{"formula": "V_N near the interfaces of Si3N4 on polar-terminated GaN", "case": "depth 0.8 Å in GaN, interface 2 = N-polar (000-1) GaN meeting Si3N4, 3 Ga + 1 Si nearest neighbours", "xc": "HSE06 hybrid DFT", "remark": "one site in one model", "total spin magnetization in charge state -3 [μB]": 0.00, "d_min(Si-Ga) across the vacancy, q = -3 [Å]": 2.37}
{"formula": "interstitial H atom in the vicinity of the a-HfO2/a-In2O3 interface", "case": "3.4 Å from interface 1 in a-HfO2, bonded to 1 O for q = +1 and to 2 Hf for q = -1", "xc": "HSE06 hybrid DFT", "remark": "one site in one model", "total spin magnetization in charge state 0 [μB]": 1, "shortest bond length of the H atom, to Hf, charge state 0 [Å]": 2.231, "IAO charge of the H atom, charge state 0 [e]": 0.03, "Hirshfeld spin moment of the H atom carrying the most spin, charge state 0 [μB]": 0.51}
{"formula": "O interstitial defect in the vicinity of the orthorhombic Hf0.5Zr0.5O2(100)/a-Al2O3 interface", "case": "4.7 Å into the orthorhombic Hf0.5Zr0.5O2 from interface 2, bonded to 1 Hf + 2 Zr at charge 0, bonded to 2 Hf + 2 Zr at charge -2", "xc": "HSE06 hybrid DFT", "remark": "one site in one model; the defect moves or rebonds away from this site; its depth differs with its charge", "total spin magnetization in charge state -2 [μB]": 0.00, "shortest bond length of the O atom, to Hf, charge state -2 [Å]": 2.135, "IAO charge of the O atom, charge state -2 [e]": -0.80}
{"formula": "V_C close to the interface between nitrided SiO2 and the polar faces of 4H-SiC", "case": "5.8 Å into the 4H-SiC from interface 2, the C face, (000-1), of 4H-SiC against nitrided SiO2, at a site bonded to 4 Si", "xc": "HSE06 hybrid DFT", "remark": "one site in one model", "total spin magnetization in charge state -2 [μB]": 0.00, "shortest Si···Si separation across the vacancy, charge state -2 [Å]": 2.45}
{"formula": "substitutional Ga on an Al site near the amorphous Al2O3/amorphous InGaZnO4 interface", "case": "2.0 Å deep in the a-Al2O3 layer measured from interface 2, bonded to 4 O", "xc": "HSE06 hybrid DFT", "remark": "one site in one model", "total spin magnetization in charge state 0 [μB]": 0.00, "shortest bond length of the Ga atom, to O, charge state 0 [Å]": 1.783, "IAO charge of the Ga atom, charge state 0 [e]": 1.14}
{"formula": "As_Ga close to the Al2O3–GaAs(001) interface, GaAs As-terminated", "case": "2.5 Å from interface 2 on the GaAs side, lower As-terminated GaAs (001) abutting Al2O3, 4×As coordination", "xc": "HSE06 hybrid DFT", "remark": "one site in one model", "total spin magnetization in charge state +2 [μB]": 0.00, "distance from the As atom to its nearest bonded neighbour, As, charge state +2 [Å]": 2.410, "IAO charge of the As atom, charge state +2 [e]": 0.31}
{"formula": "missing arsenic atom near the interface of In0.5Ga0.5As coherently grown on InP(001)", "case": "d_int = 3.7 Å in In0.5Ga0.5As (interface #1), 1NN shell: 2 Ga, 2 In", "xc": "HSE06 hybrid DFT", "remark": "one site in one model", "total spin magnetization in charge state -1 [μB]": 0.00, "d_min(Ga-In) across the vacancy, q = -1 [Å]": 2.84}
{"formula": "interstitial H near the interface of Al2O3 on cation-terminated In0.5Ga0.5As(001)", "case": "0.6 Å into the amorphous Al2O3 from interface 1, the upper cation-terminated (001) face of In0.5Ga0.5As against Al2O3, bonded to 1 O at charge +1, bonded to 1 O at charge -1", "xc": "HSE06 hybrid DFT", "remark": "one site in one model", "total spin magnetization in charge state +1 [μB]": 0.00, "shortest bond length of the H atom, to O, charge state +1 [Å]": 0.968, "IAO charge of the H atom, charge state +1 [e]": 0.40}
{"formula": "missing nitrogen atom near the interface of Al0.5Ga0.5N coherently grown on GaN(0001)", "case": "6.0 Å into Al0.5Ga0.5N from interface 1, the Ga-polarity (0001) surface of GaN adjoining Al0.5Ga0.5N, 2 Al + 2 Ga first neighbours", "xc": "HSE06 hybrid DFT", "remark": "one site in one model", "total spin magnetization in charge state +3 [μB]": 0.00, "shortest Ga···Ga separation across the vacancy, charge state +3 [Å]": 3.88}
{"formula": "single Br atom, free-standing graphene, 21.8° tilt grain boundary of 5- and 7-rings", "case": "transition-state structure for through-plane transport", "xc": "r2SCAN+rVV10", "remark": "bonds of the sheet break open", "total spin magnetic moment [μB]": 0.00}
{"formula": "substitutional N on an O site near the amorphous Al2O3/amorphous InGaZn4O7 interface", "case": "0.3 Å deep in the a-Al2O3 layer measured from interface 1, bonded to 1 Al, 1 Ga and 2 Zn", "xc": "HSE06 hybrid DFT", "remark": "one site in one model", "total spin magnetization in charge state -1 [μB]": 0.00, "shortest bond length of the N atom, to Ga, charge state -1 [Å]": 1.859, "IAO charge of the N atom, charge state -1 [e]": -1.32}
{"formula": "oxygen vacancy with 2 incorporated fluorine atoms near the interface of amorphous Hf0.5Zr0.5O2 on amorphous SiO2", "case": "1.2 Å deep in a-Hf0.5Zr0.5O2, measured from interface 1", "xc": "HSE06 hybrid DFT", "remark": "one site in one model", "total spin magnetization in charge state 0 [μB]": 0.00}
{"formula": "one excess Ti atom in amorphous Si-rich silicon nitride (SiN) hydrogenated to 13 at.% H", "case": "defect charge +4, energetically preferred site of each cell, arithmetic mean over cells", "xc": "r2SCAN meta-GGA", "remark": "the glass is a bond-switching model; charge or spin leaves the guest in some cells; an electronic state is unsure; the guest binds to a flaw of the glass in some cells", "total magnetic moment [μB]": 0.0}
{"formula": "N on Si's site with added H near the interface of HfO2 on Si(001)", "case": "1.8 Å into the Si from interface 1, the upper (001) face of Si against HfO2", "xc": "HSE06 hybrid DFT", "remark": "one site in one model; its depth differs with its charge", "total spin magnetization in charge state -2 [μB]": 0.00}
{"formula": "one Se atom on unsupported monolayer graphene containing a six-atom ring vacancy with substitutional O at its 6 edge sites", "case": "transition-state structure for through-plane transport", "xc": "rev-vdW-DF2 on r2SCAN+rVV10 geometries", "total spin magnetic moment [μB]": 2}
{"formula": "N on Si's site with added H near the interface of Si2N2O on Si(001)", "case": "3.9 Å into the Si from interface 1", "xc": "HSE06 hybrid DFT", "remark": "one site in one model", "total spin magnetization in charge state 0 [μB]": 0.00}
{"formula": "H_i near the a-HfO2/1L-WSe2 interface", "case": "5.3 Å from interface 1 in a-HfO2, bonded to 1 O for q = +1 and to 3 Hf for q = -1", "xc": "HSE06+D3(BJ)", "remark": "one site in one model", "total spin magnetization in charge state 0 [μB]": 1, "shortest bond length of the H atom, to Hf, charge state 0 [Å]": 2.458, "IAO charge of the H atom, charge state 0 [e]": 0.01, "Hirshfeld spin moment of the H atom carrying the most spin, charge state 0 [μB]": 0.47}
{"formula": "Zn on the Si site near the a-SiO2/a-InGaZnO4 heterointerface (interface model 2)", "case": "5.7 Å deep in the a-SiO2 layer measured from interface 2, bonded to 4 O", "xc": "HSE06 hybrid DFT", "remark": "one site in one model", "total spin magnetization in charge state -2 [μB]": 0.00, "shortest bond length of the Zn atom, to O, charge state -2 [Å]": 1.911, "IAO charge of the Zn atom, charge state -2 [e]": 1.54}
{"formula": "missing arsenic atom near the interface of In0.5Al0.5As coherently grown on In0.5Ga0.5As(001)", "case": "d_int = 9.5 Å in In0.5Ga0.5As (interface #2), 1NN shell: 2 Ga, 2 In", "xc": "HSE06 hybrid DFT", "remark": "one site in one model; the defect moves or rebonds away from this site", "total spin magnetization in charge state -3 [μB]": 0.00, "d_min(Ga-In) across the vacancy, q = -3 [Å]": 2.66}
{"formula": "hydrogen–nitrogen-vacancy complex in the vicinity of the Si(001)–Si3N4 interface", "case": "2.1 Å deep in a-Si3N4, measured from interface 1", "xc": "HSE06 hybrid DFT", "remark": "one site in one model; the passivant doesn't stay bonded at the defect; the defect moves or rebonds away from this site", "total spin magnetization in charge state +2 [μB]": 0.00, "shortest bond length of the H atom, to N, charge state +2 [Å]": 1.025, "IAO charge of the H atom, charge state +2 [e]": 0.35}
{"formula": "Ga vacancy plus 3 H near the interface of Al2SiO5 on GaN(0001)", "case": "Ga-face GaN(0001)/Al2SiO5, interface no. 1, 3.5 Å on the GaN side", "xc": "HSE06 hybrid DFT", "remark": "one site in one model", "total spin magnetization in charge state 0 [μB]": 0.00}
{"formula": "Y on Mo's site beside a vacancy of Te in free-standing monolayer 2H-MoTe2", "xc": "HSE06 hybrid DFT", "remark": "the spin is unsure; may be a broken-symmetry spin state; such sites, shapes and spins missed their lab check", "net spin polarization N_↑ − N_↓ in the +1 charge state [μB]": 0.0}
{"formula": "regular Si atom (as a self-trapping site) near the interface of amorphous HfO2 on amorphous SiO2", "case": "2.2 Å deep in the a-SiO2 layer measured from interface 1, bonded to 4 O", "xc": "HSE06 hybrid DFT", "remark": "one site in one model", "total spin magnetization in charge state -2 [μB]": 0.00}
{"formula": "HfO2/GaAs(110) interface with a nearby arsenic vacancy", "case": "site 0.9 Å inside GaAs from interface 1, where the upper (110) face of GaAs meets HfO2, with 3 Ga and 1 Hf nearest neighbours", "xc": "HSE06 hybrid DFT", "remark": "one site in one model; the defect moves or rebonds away from this site", "total spin magnetization in charge state -3 [μB]": 0.00, "shortest Ga···Ga separation across the vacancy, charge state -3 [Å]": 2.52}
{"formula": "C on N's site with added H near the interface of SiO2 on the polar faces of GaN", "case": "Ga-face GaN(0001)/SiO2, interface no. 1, 3.9 Å on the GaN side", "xc": "HSE06 hybrid DFT", "remark": "one site in one model", "total spin magnetization in charge state +1 [μB]": 1, "Hirshfeld spin moment of the C atom carrying the most spin, charge state +1 [μB]": 0.41}
{"formula": "C on N's site with added H near the interface of pseudomorphic Al0.25Ga0.75N on GaN(0001)", "case": "Ga-face GaN(0001)/Al0.25Ga0.75N, interface no. 1, 4.2 Å on the GaN side", "xc": "HSE06 hybrid DFT", "remark": "one site in one model", "total spin magnetization in charge state 0 [μB]": 0.00}
{"formula": "Si dangling bond with three N back-bonds plus an added Br atom near the interface between SiO2 and Si3N4", "case": "6.8 Å deep in a-Si3N4, measured from interface 1", "xc": "HSE06 hybrid DFT", "remark": "one site in one model", "total spin magnetization in charge state 0 [μB]": 0.00, "shortest bond length of the Br atom, to Si, charge state 0 [Å]": 2.253, "IAO charge of the Br atom, charge state 0 [e]": -0.18}
{"formula": "Si on Al's site near the interface of Al2O3 on Si(001)", "case": "3.6 Å into the amorphous Al2O3 from interface 2, the lower (001) face of Si against Al2O3, at a site bonded to 4 O", "xc": "HSE06 hybrid DFT", "remark": "one site in one model", "total spin magnetization in charge state +1 [μB]": 0.00, "shortest bond length of the Si atom, to O, charge state +1 [Å]": 1.582, "IAO charge of the Si atom, charge state +1 [e]": 1.79}
{"formula": "O vacancy with added 2 H near the interface of SiO2 on relaxed Si0.5Ge0.5(001)", "case": "0.0 Å deep in a-SiO2, measured from interface 1", "xc": "HSE06 hybrid DFT", "remark": "one site in one model; the passivant doesn't stay bonded at the defect", "total spin magnetization in charge state +1 [μB]": 1, "Hirshfeld spin moment of the Si atom carrying the most spin, charge state +1 [μB]": 0.53}
{"formula": "near-interface Si vacancy, Hf0.5Zr0.5O2/SiO2 on (001) Si", "case": "in Si, 7.2 Å from interface 1 (upper Si(001) face in contact with SiO2), site coordinated by 4 Si", "xc": "HSE06 hybrid DFT", "remark": "one site in one model; the defect moves or rebonds away from this site", "total spin magnetization in charge state -1 [μB]": 1, "shortest Si···Si separation across the vacancy, charge state -1 [Å]": 2.42, "Hirshfeld spin moment of the Si atom carrying the most spin, charge state -1 [μB]": 0.44}
{"formula": "V_Al near the interfaces of SiO2 on polar-terminated Al0.25Ga0.75N", "case": "3.9 Å deep in Al0.25Ga0.75N from interface 2, the N-polar (000-1) face of Al0.25Ga0.75N in contact with SiO2, 4-fold N coordinated", "xc": "HSE06 hybrid DFT", "remark": "one site in one model; a broken-symmetry spin state", "total spin magnetization in charge state +1 [μB]": 0.00, "shortest N···N separation across the vacancy, charge state +1 [Å]": 3.61, "Hirshfeld spin moment of the N atom carrying the most spin, charge state +1 [μB]": -0.77}
{"formula": "N_O + H near the interface of amorphous HfO2 on amorphous In3GaZn2O8", "case": "0.5 Å deep in a-In3GaZn2O8, measured from interface 1", "xc": "HSE06 hybrid DFT", "remark": "one site in one model; the passivant doesn't stay bonded at the defect", "total spin magnetization in charge state +6 [μB]": 0.00}